Calculated properties

Crystal; Symmetry; Theory; Remark; Result; experimental value
Fm-3m Ar(110) on Cmc21 BaZnF4(010); -; r2SCAN+rVV10; -; "work per unit area to separate the interface into two free surfaces 0.126 J/m²; d_min (film–substrate) 3.25 Å; interface dipole Δ -0.0929 eV"; -
Zr5Si3/ZnS(110) metal-semiconductor junction; -; r2SCAN with HSE06 band edges; "this method failed a lab check: a barrier's change between two contacts on one III–V crystal; this method failed a lab check: a barrier's change between two nitrides or other such compounds on Si or Ge"; "electron barrier height 1.04 eV; hole barrier height 2.32 eV"; -
SnInRh3; R-3m, #166; r2SCAN; -; formation enthalpy -0.32 eV per atom; -
Ge0.0625Si0.9375/Ge0.40625Si0.59375 interface, (001) orientation, at the in-plane lattice constant of Si0.625Ge0.375; -; HSE06 + spin-orbit coupling; -; "conduction band step from the first layer to the second layer 0.301 eV; valence band step from the second layer to the first layer -0.210 eV; calculated Eg(first layer) 0.892 eV; calculated Eg(second layer) 0.984 eV"; -
cubic LiBr(100)/rhombohedral Sr2NI(10-11) junction; -; r2SCAN+rVV10; -; "work per unit area to separate the interface into two free surfaces 0.237 J/m²; d_min (film–substrate) 2.71 Å; interface dipole Δ -0.642 eV"; -
F-43m CdSe(110) on P42/nmc HgI2(001), fit 2; -; r2SCAN+rVV10 with HSE06 band edges; -; "valence band step from the substrate to the film 0.158 eV; conduction band step from the substrate to the film -0.221 eV"; -
orthorhombic ZrSi(010)/cubic ZnS(110) junction, lattice match 2; -; r2SCAN+rVV10; -; "d_min (film–substrate) 2.49 Å; interface dipole Δ -0.597 eV"; -
hexagonal Nb2GaC(0001)/hexagonal GaN(10-10) junction; -; r2SCAN+rVV10; -; "d_min (film–substrate) 2.09 Å; interface dipole Δ 0.389 eV"; -
Ag(001)/TiO2(101) (anatase structure) stack; -; r2SCAN+rVV10 with HSE06 band edges; -; electron barrier height 0.188 eV; Ag on TiO2: Schottky barrier for electrons = 0.9 eV (film, approximate, after annealing at 250 C in air, I-V)
α-Co2Si(001)/trirutile ZnSb2O6(100) junction; -; r2SCAN+rVV10; this method failed a lab check: work of separation; work per unit area to separate the interface into two free surfaces 2.52 J/m²; -
rhombohedral LaAlO3(01-12)/TiO2(112) (I4_1/amd) junction; -; r2SCAN+rVV10; -; d_min (film–substrate) 1.81 Å; -
cubic TiN(100)/cubic Ar(100) stack; -; r2SCAN+rVV10 with HSE06 band edges; this method failed a lab check: a barrier's change between two metals on one substrate; "electron barrier height 1.99 eV; hole barrier height 8.42 eV"; -
F-43m CdTe(100) on P21/c ZrO2(11-1); -; r2SCAN+rVV10; -; "work per unit area to separate the interface into two free surfaces 0.452 J/m²; d_min (film–substrate) 2.32 Å; interface dipole Δ 0.684 eV"; -
3C-Ag(100)/skutterudite IrAs3(100) junction; -; r2SCAN+rVV10; this method failed a lab check: work of separation; work per unit area to separate the interface into two free surfaces 1.42 J/m²; -
Pm-3m CoAl(110) on Fm-3m CaS(100), fit 2; -; r2SCAN+rVV10 with HSE06 band edges; this method failed a lab check: a barrier's change between two metals on one substrate; "electron barrier height 0.299 eV; hole barrier height 3.10 eV"; -
tetragonal Cu2WS4(001) on an olivine-type BeAl2O4(101) substrate; -; r2SCAN+rVV10 with HSE06 band edges; -; "valence band step from the substrate to the film 1.24 eV; conduction band step from the substrate to the film -4.87 eV"; -
MoTaC2; P4/mmm, #123; r2SCAN; -; mean atomic volume 10.8 Å3/atom; -
face-centered cubic Pt(111)/hexagonal PbI2(0001) stack; -; r2SCAN+rVV10 with HSE06 band edges; this method failed a lab check: a barrier's change between two metals on one substrate; "electron barrier height 0.397 eV; hole barrier height 1.80 eV"; -
cubic BaS(100) on a hexagonal PrBr3(11-20) substrate; -; r2SCAN+rVV10 with HSE06 band edges; 4f levels left out; "valence band step from the substrate to the film 2.74 eV; conduction band step from the substrate to the film 1.50 eV"; -
hexagonal Ti2AlC(0001)/cubic C(100) junction, lattice match 2; -; r2SCAN+rVV10; this method failed a lab check: work of separation; work per unit area to separate the interface into two free surfaces 5.92 J/m²; -
cubic KMgF3(100)/tetragonal Rb2CaH4(001) junction; -; r2SCAN+rVV10; -; "work per unit area to separate the interface into two free surfaces 0.414 J/m²; d_min (film–substrate) 2.05 Å; interface dipole Δ 0.852 eV"; -
hexagonal SrNiO3; P63/mmc; r2SCAN; -; formation enthalpy -1.94 eV per atom; -
tetragonal BiOCl(001) on a cubic ZnTe(100) substrate; -; r2SCAN+rVV10 with HSE06 band edges; -; "valence band step from the substrate to the film -3.43 eV; conduction band step from the substrate to the film -2.10 eV"; -
face-centered cubic Al(100)/SnSe(010) (Cmcm) stack; -; r2SCAN+rVV10 with HSE06 band edges; this method failed a lab check: a barrier's change between two metals on one substrate; "electron barrier height 0.198 eV; hole barrier height 0.291 eV"; -